Compound & Space group & System & Functional & Work function [eV] \\
\hline
LiEu$_{2}$IrO$_{6}$ & No. 14 & (001) surface, 2 O termination above LiIr & r²SCAN & 5.94 \\
HfRh$_{4}$Zn$_{3}$ & No. 123 & (101) surface, a half layer of Rh termination above 2 Zn & r²SCAN & 4.67 \\
Cu3AsSe3S & Cm & (001) surface, ending in half a plane of Se over CuAs & r²SCAN & 5.67 \\
Mo$_{2}$RhIr & No. 25 & (011) surface, Mo termination above Rh & r²SCAN & 4.37 \\
YScCu$_{2}$As$_{4}$ & No. 99 & (001) surface, a half layer of As termination above Sc & r²SCAN & 5.06 \\
Fe$_{3}$Co$_{4}$Ge & No. 123 & (101) surface, a half layer of Co termination above 2 Fe & r²SCAN & 3.97 \\
Ba$_{5}$Mg$_{2}$ & No. 72 & (010) surface, Ba termination above Mg & r²SCAN & 2.37 \\
Os$_{2}$Al$_{3}$ & No. 139 & (103) surface, Al termination above Os & r²SCAN & 4.62 \\
YAuGe & No. 186 & (0001) surface, Au termination above Ge & r²SCAN & 5.01 \\
U$_{2}$PtC$_{2}$ & No. 139 & (101) surface, U termination above C & r²SCAN & 2.28 \\
RhSn$_{2}$ & No. 64 & (110) surface, Sn termination above Rh & r²SCAN & 4.46 \\
Zr$_{3}$CN$_{2}$ & No. 164 & (10-11) surface, N termination above Zr and N & r²SCAN & 3.28 \\
RuSb & No. 62 & (001) surface, Sb termination above Ru & r²SCAN & 4.62 \\
ThSb & No. 225 & (111) surface, a half layer of Th termination above Sb & r2SCAN+rVV10 & 2.74 \\
Pt$_{5}$Ga$_{3}$ & No. 65 & (010) surface, Ga termination above 2 Pt & r²SCAN & 4.56 \\
SrPt$_{5}$ & No. 191 & (10-11) surface, a half layer of Pt termination above SrPt$_{2}$ & r²SCAN & 4.17 \\
Ir$_{3}$Si$_{4}$ & No. 62 & (011) surface, Si termination above Si & r²SCAN & 4.81 \\
ZrCuGa2 & P4/mmm & (111) surface, ending in ZrCuGa2 over ZrCuGa2 & r²SCAN & 4.05 \\
CaCu5-type YCu$_{5}$ & No. 191 & (10-11) surface, a half layer of Cu termination above YCu$_{2}$ & r²SCAN & 3.68 \\
Y$_{3}$Mg$_{2}$RhIr$_{2}$In & No. 38 & (031) surface, a half layer of Mg termination above 2 Y & r²SCAN & 2.85 \\
D022 VPt$_{3}$ & - & (101) surface, Pt termination above V & r²SCAN & 4.78 \\
Ge$_{2}$IrLaRh (001) & P4/nmm & terminated by Ge over 2 Rh & r²SCAN & 4.97 \\
Y2ScIrGa3Ge2 & Amm2 & (011) surface, ending in Sc over Ge & r²SCAN & 3.63 \\
ScNb$_{2}$Al$_{4}$ & No. 139 & (101) surface, 2 Al termination above Nb & r²SCAN & 4.52 \\